Within HSE06, MgHfIrRh [F-43m] is found to have a density of states within about 0.2 eV of the Fermi energy of 0.081 states/eV per atom, a G_Hill of 92.45 GPa, an aggregate Young's modulus Y (VRH) of 238.3 GPa, an elastic modulus C11 of 292.1 GPa, an elastic modulus C12 of 136.0 GPa and an elastic modulus C44 of 103.5 GPa.
SrPdAu4 [F-43m] was studied in MS0, where its density of states within about 0.2 eV of the Fermi energy equals 0.197 states/eV per atom.
ScPt2Zn [I4/mmm] (-2.25% [100] uniaxial strain) was studied in HISS, where its density of states within about 0.2 eV of the Fermi energy equals 0.226 states/eV per atom, its average band velocity magnitude at EF equals 9.518 10⁵ m/s, its energy difference ΔE with respect to the unstrained lattice equals 3.622 meV atom⁻¹ and its uniaxial stress σ (positive in tension) equals -3.208 GPa.
Within HISS, Zr2CN [Pmmn] is found to have a density of states within about 0.2 eV of the Fermi energy of 0.159 states/eV per atom.